Computed values

formula & space group & system & method & remark & result \\
\hline
CdGeO$_3$Zn & P4mm & - & rev-vdW-DF2 & - & formation enthalpy -0.97 eV atom⁻¹ \\
YGaInN3 & Cm & - & DFT-PBEsol & - & m$_e$* 0.33 m_e \\
ordered Ga$_{0.5}$Al$_{0.5}$Sb & C2/m & -2% (001) biaxial strain & DFT-r2SCAN & - & volume 22.8 Å³ per atom \\
Al$_2$GaInP$_4$ & Pm & - & DFT-PBE & - & avg. NN distance at the P site (4 neighbors) 2.433 angstrom \\
2H-niobium diselenide & - & +1% (0001) biaxial strain & DFT (LDA) & - & DOS within ~0.2 eV of E$_F$ 0.931 states/eV per atom \\
BrPPd$_2$Sb$_2$ & P2$_1$ & - & PET-OMat-S (machine-learned potential) & - & formation enthalpy -0.30 eV atom⁻¹ \\
WSeTe & P-3m1 & P-3m1 order with 14% unlike pairs & DFT (LDA) & - & theoretical band gap 0.15 eV \\
ordered Ga$_{0.75}$In$_{0.25}$P & P3m1 & - & DFT-PBEsol & - & theoretical minimum direct band gap 0.827 eV \\
Ga5Al3Te8 & P3m1 & on the lattice of Ga5Al3Se8 & DFT-r2SCAN & doubtful: the gap is so narrow that the bands may be crossed or inverted & theoretical band gap 0.14 eV \\
LiO & P-62m & - & DFT-PBEsol & - & hole effective mass (harmonic mean over directions) 1.440 m_e \\
GeO$_6$PbTi$_2$ & P4mm & - & DFT-PBEsol & - & low-frequency dielectric constant 76.5 \\
Al$_7$As$_5$PSb & R3m & - & DFT (LDA) & - & theoretical minimum direct band gap 0.841 eV \\
GeGa4Te7 & P-3m1 & - & optB88-vdW & - & DOS within ~0.4 eV of E$_F$ 0.455 states/eV per atom \\
Ba$_2$CaS$_6$W & I4/m & -3% biaxial (001) strain at constant perpendicular cell length & DFT-PBEsol & - & average in-plane stress (tensile positive) -4.564 GPa \\
Li3VF7 & R3m & - & PBE+U & - & volume 13.4 Å³ per atom \\
Al5As2Sb3 & I-4m2 & +0.5% biaxial strain in the (001) plane & SevenNet-l3i5 (machine-learned potential) & - & lowest zone-center optical phonon frequency (negative if imaginary) 48.67 cm⁻¹ \\
B$_2$NP & R3m & - & GFN1-xTB (tight binding) & - & theoretical band gap 1.30 eV \\
AsGePPb & R3m & - & MACE-MPA-0+D3(BJ) (machine-learned potential) & - & elastic constant C$_{11}$ 51.29 GPa; elastic constant C$_{12}$ 24.19 GPa; elastic constant C$_{13}$ 6.63 GPa; elastic constant C$_{33}$ 53.69 GPa; elastic constant C$_{44}$ -6.07 GPa \\
CoNi$_2$Pt$_2$Si$_4$ & P3m1 & - & SevenNet-0 (machine-learned potential) & - & bulk modulus K 184 GPa \\
Ge$_4$O$_{16}$Si$_2$SnZr & Cm & under uniaxial strain of -2.4% in the [001] direction, other dimensions fixed & DFT-PBEsol & - & hole effective mass (harmonic mean over directions) 1.428 m_e; E(ε) − E(0) 8.489 meV atom⁻¹; tension-positive uniaxial stress -11.23 GPa \\
C$_3$N$_3$Ta$_4$Ti$_2$ & P-62m & - & WC & - & DOS within ~0.4 eV of E$_F$ 0.686 states/eV per atom \\
F$_4$MgN$_4$Sc$_4$Zn & F-43m & - & DFT-r2SCAN & - & theoretical band gap 2.25 eV \\
Ga$_3$In$_2$PSb$_4$ & R3m & - & DFT-r2SCAN & doubtful: it includes the strain energy of another functional's geometry & formation enthalpy -0.19 eV atom⁻¹ \\
Cd$_3$Pb$_2$S$_4$Se & Imm2 & +1.5% (001) biaxial strain & DFT-PBEsol & - & hole effective mass (harmonic mean over directions) 0.953 m_e; E(ε) − E(0) 1.017 meV atom⁻¹; average in-plane stress (tensile positive) 0.418 GPa \\
Zr2MoHfSi4 & Pm & - & DFT-r2SCAN & - & DOS within ~0.2 eV of E$_F$ 0.467 states/eV per atom \\
BeGeN$_2$ & P-6m2 & - & DFT (LDA) & doubtful & lowest zone-center optical phonon frequency (negative if imaginary) -397.7 cm⁻¹ \\
BST50 & Fm-3m & +1.5% biaxial (110) strain at constant perpendicular cell length & DFT-PBE & - & mean nearest-neighbour (NN) spacing 2.175 angstrom; minimum first-shell distance around Sr 2.821 angstrom; maximum first-shell Sr–neighbour separation r$_{max}$ 2.863 angstrom \\
Cl$_3$I$_3$Rb$_2$Se & R3m & pressurized to 6 GPa & DFT-PBEsol & - & hole effective mass (harmonic mean over directions) 0.672 m_e \\
antimony telluride & R-3m & -1.5% (0001) biaxial strain & DFT (LDA) & - & lowest zone-center optical phonon frequency (negative if imaginary) 56.86 cm⁻¹ \\
B$_2$HgO$_6$Sr$_2$ & R-3m & using the Ba$_2$HgB$_2$O$_6$ cell parameters & mBJ & - & m$_e$* 0.50 m_e \\
CoCuAl2 & P4/mmm & at 5 GPa & SCAN & - & magnetic moment 0.14 Bohr magnetons per atom \\
AlNPTl & R3m & - & DFT-PBEsol & - & formation enthalpy -0.19 eV atom⁻¹ \\